Q: What does r²SCAN give for a Zn atom (bonded to 4 O; to 5 O without the defect; 2.35 Å from the defect) at an O vacancy (charge 0; the missing O was bonded to 2 In and 2 Zn; nearest metals In at 1.6 Å, In at 1.9 Å, Zn at 2.3 Å, Zn at 2.7 Å and Zn at 2.9 Å) in In-Ga-Zn oxide (amorphous, 5:1:6 metal atomic ratio) (remark: such values missed their lab check; a learned potential made the glass)?
A: The quadrupole coupling C_Q of ⁶⁷Zn is 21.4 MHz and the field-gradient asymmetry η is 0.73.

Q: What does HSE06 give for S at a substitutional site (S(Ge)) in α-Ge (expt. lattice, q = +1, Td) (remark: the cell may be too small)?
A: The mean distance from S to 4 Ge neighbours (for the defect's S, 64-site cell, one k-point) is 2.514 Å.

Task: estimate the PBEsol result for yttrium-doped Al0.67Sc0.33N, hexagonal BN-like polymorph with planarity enforced, 16.7% cation-site doping (epitaxially strained to the (0001) plane of the wurtzite phase at +3% biaxial strain, single Al24Sc16Y8N48 SQS) (remark: not checked against measurements).
Answer: energy relative to the wurtzite film 38.1 meV per formula unit

Task: estimate the r²SCAN+rVV10 on rev-vdW-DF2 geometries result for an ordered monolayer of the carboxylic acid C13H23F3O2 (R-COOH → RCOO* + H*, R = 12,12,12-trifluorododecyl, H* on a surface anion) on bare monoclinic HfO2(001) (3.79 molecules per nm², 1 per cell) (remark: not checked against measurements; the surface may rebuild to a lower form; includes a rearrangement of the surface).
Answer: reaction energy per molecule (from the uncoated surface and the gas, negative if favourable) -3.72 eV

Q: What does HSE06 give for substitutional Si on the W site next to Se vacancy in freestanding 2H-WSe2 monolayer (remark: such sites, shapes and spins missed their lab check)?
A: The net spin moment (charge +1) is 1 μB, the distance from the Si atom to its nearest neighbour, Se (charge +1) is 2.38 Å, the Bader charge of the Si atom (charge +1) is 1.64 e, the net spin moment (charge 0) is 0.0 μB, the distance from the Si atom to its nearest neighbour, Se (charge 0) is 2.37 Å and the Bader charge of the Si atom (charge 0) is 1.68 e.

Q: What does CCSD(T)//ωB97X-D3(BJ) give for the gas-phase proton-transfer reaction MoCl5 + PH3 → Mo(PH2)Cl4 + HCl (remark: the same calculation in ωB97M-V missed its lab check on activation energies; its basis overbinds saddles with such heavy atoms, so the barrier is probably too low)?
A: The activation enthalpy at 298 K (from separated reactants, doublet path) is 54.8 kJ/mol.

Task: estimate the ωB97M-V//ωB97X-D3(BJ) result for the reactant complex of the gas-phase protolysis Rh(EtCp)(CO)2 + HCOOH → Rh(HCOO)(CO)2 + EtCpH (singlet; EtCpH: 1-ethylcyclopentadiene) (remark: not checked against measurements).
Answer: enthalpy at 298 K relative to the separated reactants -29.8 kJ/mol

Task: estimate the r²SCAN result for heavily Ta-doped In2O3 (Ia-3) with 1.56% substitution on the In sublattice (4.8×10²⁰ cm⁻³) (neutral dopants in a periodic cell, adjacent to 6 O, pure-host r2SCAN lattice, point group 2 at the site) (remark: not checked against measurements; another form is close in energy, and other methods may prefer it).
Answer: change from spin-orbit coupling in the Fermi level's depth in the band (undoped host with as many electrons in rigid bands) -0.001 eV

Task: estimate the r²SCAN result for a symmetric Σ5 [001] tilt grain boundary on the (210) plane of CsCl-type NiAl containing W in place of Al (2.73 solute atoms/nm²).
Answer: shortest W-Ni distance 2.48 Å, shortest W-Al distance 2.82 Å, Bader charge of the W solute -0.17 e and expansion normal to the boundary, relative to the clean one -0.02 Å

Task: estimate the r²SCAN result for an O atom (bonded to 1 In, 1 Ga and 2 Zn; 3.43 Å from the defect) at interstitial H (charge -1; as a hydroxyl; nearest metals Zn at 2.5 Å, Zn at 2.6 Å, In at 2.8 Å, Ga at 2.9 Å and Zn at 3.1 Å) in InGaZnO4 (amorphous, low density, 5.24 g/cm³) (remark: not checked against measurements; a learned potential made the glass; the structure isn't a minimum in HSE06; metals trap two of the electrons, and in HSE06 such forms are almost never as stable as charge +1; without the cell's charged background, about 0.2 eV higher per unit of positive charge; with the core hole its sign may differ).
Answer: initial-state O 1s binding-energy shift (relative to its element's mean in the defect-free film) 0.19 eV and initial-state O 1s binding-energy shift (relative to the same atom without the defect) -0.11 eV

Q: What does RPBE//rev-vdW-DF2 give for the reaction SiCl4* → SiCl3* + Cl* on Ru/Si-terminated CsCl-type RuSi(110) precovered with 12.3 F per nm² (0.97 nm² cell) (remark: the layer has a lower arrangement that the search missed; the surface itself rearranges; counts from the reactant's rearranged layer; the top may be too high, as its layer is in a higher form than the reactant's; may include a further rebuilding of the surface; only an estimate, as no saddle converged; DFT didn't follow the whole path; the clean surface's value is doubtful; it binds differently on the clean surface)?
A: The energy of the transition state less that on the clean surface, both relative to the gas is 3.99 eV.

Q: What does r²SCAN give for InP (F-43m) with Zr on 3.12% of the In sites (6.1×10²⁰ cm⁻³) (periodic array of neutral dopants, at the undoped r2SCAN+rVV10 lattice, site symmetry -42m, no spin-orbit coupling) (remark: not checked against measurements; another form is close in energy, and other methods may prefer it; dopant states pin the Fermi level, so the carrier count is an estimate)?
A: The magnetic moment per dopant is 0.95 μB, the magnetic moment on Zr is 0.49 μB and the magnetic moment on Zr's neighbors is -0.03 μB.

Q: What does RPBE//rev-vdW-DF2 give for the reaction ZrCp2Cl2(g) + Si3H8(g) → ZrSi2(s) + 2 CpH(g) + SiCl2(g) + 3 H2(g) (remark: this method missed its lab check, putting depositions too far uphill)?
A: The electronic reaction energy is 2.55 eV, the reaction free energy with each gas at 1 bar (200 °C) is 0.05 eV, the reaction free energy with each gas at 1 bar (300 °C) is -0.44 eV and the reaction free energy with each gas at 1 bar (400 °C) is -0.92 eV.

Task: estimate the r²SCAN result for an O atom (bonded to 3 In; 3.35 Å from the defect) at an O vacancy with one H 4.1 Å away (charge -1; as H on metal; the missing O was bonded to 3 In and 1 Ga; the metals nearest to the vacant site are In at 1.6 Å, In at 1.7 Å, In at 2.5 Å, In at 3.3 Å and In at 3.4 Å) in In-Ga-Zn oxide (amorphous, 4:1:1 metal atomic ratio) (remark: such values missed their lab check; a learned potential made the glass; it may ionize in a larger cell; metals trap two of the electrons, and in HSE06 such forms are almost never as stable as charge +1).
Answer: quadrupole coupling C_Q of ¹⁷O 5.24 MHz and field-gradient asymmetry η 0.26

Task: estimate the RPBE ΔSCF on r²SCAN+rVV10 geometries result for a C atom (in C2H3O; bonded to 3 H and C) of reacted acetic acid (split into C2H3O (on Ta), O (on Ta) and H (on Ta)) on bare θ-TaN(0001), ending in Ta (coverage 1.12 per nm²) (remark: its lab check passed, but had no case like this; the surface is metastable, as it has a lower form; other products may be lower).
Answer: core-level C 1s binding energy (from the Fermi level, calibrated to one measured line) 284.78 eV

Task: estimate the PBEsol result for Cr at a Σ3(110) twist GB in bcc Mo (solute concentration at the boundary of 1 atom/0.84 nm²) (remark: only its sign in r2SCAN was checked against measurements).
Answer: Rice-Wang change in the work of separation per solute atom (negative if embrittling) (solute at its most stable site on either fracture surface) 0.23 eV

Q: What does r²SCAN give for a Mn-for-Zr substitution (Mn(Zr)) in monoclinic ZrO2 (overall spin moment 4 μB when the defect charge is -1, 5 μB when it is -2) (remark: the host also self-traps holes; such barriers missed their lab check, and real ones can be far lower)?
A: The Marcus capture barrier (hole capture at charge -2) is 0.23 eV.

Task: estimate the ωB97M-V//ωB97X-D3(BJ) result for the gas-phase dissociation Pt(NH2)(acac)⁺ → Pt(NH2) + acac⁺ (rearranged) (acac: acetylacetonato) (remark: not checked against measurements).
Answer: dissociation energy at 0 K 4.24 eV

Q: What does r²SCAN+rVV10//rev-vdW-DF2 give for COOH adsorbed on Ru(0001) precovered with 1.9 chd per nm² (1.59 nm² cell, chd: 1,3-cyclohexadiene) (remark: the same calculation in rev-vdW-DF2 missed its lab check on clean surfaces)?
A: The formation energy (against H2O(g), CH4(g) and H2(g)) is 1.11 eV.

Q: What does optB88-vdW on rev-vdW-DF2 geometries give for an ordered monolayer of the amine C6H7N (R-NH2 → RNH2*, R = phenyl) on clean Ta(110) (molecular coverage 5.21 nm⁻², 2 per periodic cell) (remark: this kind of calculation missed its lab check; such changes were mostly too negative; noisy by about 0.05 eV; not every molecule is bonded to the surface)?
A: The change in work function on coating is -1.41 eV.

Q: What does r²SCAN-D4//ωB97X-D3(BJ) give for gaseous Pt(NH2)3F3 (remark: spin-contaminated)?
A: The energy of the triplet relative to the singlet is 36.0 kJ/mol.

Q: What does LAK on r²SCAN geometries give for an O atom (bonded to 2 In and 2 Ga; 3.40 Å from the defect) at interstitial H (charge +1; as a hydroxyl; nearest metals Ga at 2.3 Å, Ga at 2.5 Å, Ga at 2.6 Å, In at 2.8 Å and In at 2.9 Å) in a-InGaO (In:Ga = 1:2) (remark: such values missed their lab check; a learned potential made the glass)?
A: The quadrupole coupling C_Q of ¹⁷O is 1.48 MHz.

Task: estimate the transition-state theory on RPBE//r²SCAN+rVV10 result for the reaction C2H5* + H* → C2H6(g) (recombinative desorption) at two top atoms that face each other across a trough (Ga-C2H5 and N-H) on otherwise bare GaN(10-10) (1.32 nm² surface cell) (remark: r2SCAN+rVV10 missed its lab check on barriers; this method's largest rise lies between other states).
Answer: log10 of the rate constant of crossing the barrier in s⁻¹ (from the start of the path, 700 °C) 5.8, log10 of the rate constant of crossing the barrier in s⁻¹ (from the start of the path, 900 °C) 7.1 and log10 of the rate constant of crossing the barrier in s⁻¹ (from the start of the path, 1100 °C) 7.9

Task: estimate the binary-encounter-Bethe (BEB) theory on Hartree-Fock orbitals with an ωB97M-V threshold result for gaseous SeO2F2 (name: difluorodioxoselenium) (remark: this method missed its lab check).
Answer: peak total electron-impact ionization cross section 6.67 Å²

Task: estimate the RPBE on rescaled r²SCAN geometries result for interstitial H paired with Al substituting for Rh in Rh (Fm-3m) (supercell, N_sites = 108) (remark: not checked against measurements).
Answer: binding energy (of the most stable configuration found, positive if they attract) 0.049 eV

Task: estimate the r²SCAN+rVV10 on r²SCAN geometries result for an extra Co atom in amorphous GeS2 (charge +3, Fermi level at mid-gap, mean over cells' lowest sites) (remark: not checked against measurements; a learned potential made the glass; the guest binds to a flaw of the glass in some cells; charge or spin leaves the guest in some cells).
Answer: solution energy (against bulk Co) 3.12 eV and solution energy (against a free Co atom) -1.77 eV

Task: estimate the r²SCAN on HSE06 geometries result for a Si-for-Y substitution neighboring the Y vacancy (Si(Y)–V(Y)) in cubic Y2O3 (Ia-3) (charge -1, spin 1/2, on the Y site with 6 O at a mean 2.28 Å and the Y site with 6 O at a mean 2.28 Å, about C1 symmetry, nucleus: Si with 4 O at 1.65 to 1.69 Å, part of the defect, 3.04 Å from the atom with the most spin) (remark: this charge is never the stable one).
Answer: net spin on the atom (in its Voronoi cell) -0.003 electrons

Task: estimate the HSE06 on r²SCAN geometries result for an extra W atom in amorphous Zr2Al2O7 (mean over cells' lowest sites) (remark: not checked against measurements; a learned potential made the glass; an electronic state is unsure).
Answer: transition level above valence band (+1/0) 4.11 eV

Task: estimate the HSE06 result for a single palladium atom adsorbed on a suspended GaS monolayer (remark: such sites, shapes and spins missed their lab check).
Answer: net spin moment (charge -2) 0.0 μB, distance from the Pd atom to its nearest neighbour, S (charge -2) 2.27 Å, height of the Pd atom above the sheet's outer atomic plane (charge -2) 0.40 Å and Bader charge of the Pd atom (charge -2) -0.12 e

Task: estimate the r²SCAN result for an O atom (bonded to 4 Zn; 3.87 Å from the defect) at an O vacancy (charge 0; the missing O was bonded to 1 Ga and 3 Zn; nearest metals Zn at 1.5 Å, Ga at 1.7 Å, Zn at 2.2 Å, Zn at 2.2 Å and Zn at 3.3 Å) in a-GaZnO (Ga:Zn = 1:2) (remark: not checked against measurements; a learned potential made the glass; with the core hole its sign may differ).
Answer: initial-state O 1s binding-energy shift (relative to its element's mean in the defect-free film) -0.50 eV and initial-state O 1s binding-energy shift (relative to the same atom without the defect) -0.03 eV

Q: What does r²SCAN on r²SCAN+rVV10 geometries give for a Cl atom (in Cl3Ga; bonded to Ga; accepting an H bond from O; one of 6 alike) of reacted Ga2Cl6 (split into 2 × Cl3Ga (on O)) on hydroxylated α-Al2O3(0001), with 15.3 bridging OH per nm² (coverage 0.73 per nm²) (remark: other products may be lower)?
A: The Bader charge of Cl (ground state) is -0.58 e, the Bader charge of Cl (with the core hole, counting its charge) is 0.11 e, the adsorbate's gain of Bader electrons with the core hole (which overstates the charge transfer) is 0.14 and the range of the initial-state Cl 2p3/2 shifts over the like atoms (highest less lowest) is 0.25 eV.

Task: estimate the r²SCAN+rVV10 result for the reaction As-As + H2 → As-H + H-As of one molecule with one As-As bond in amorphous As2Se3 (at one 2.54 Å bond picked as typical, with the attacked As bonded to 2 Se and 1 As, and the leaving As to 2 Se and 1 As at angles of 86° and 96° to the bond, at the transition state) (remark: a learned potential made the glass).
Answer: Bader charge of the attacked As 0.38 e, Bader charge of the leaving As 0.45 e, Bader charge of the molecule's attacking H -0.06 e and Bader charge of the transferred H -0.06 e